Calculations on InCrO2 (C2/m) (+1.5% biaxial strain parallel to (010)) with PET-OMat-S (machine-learned potential) yield a V/N of 14 Å³ per atom.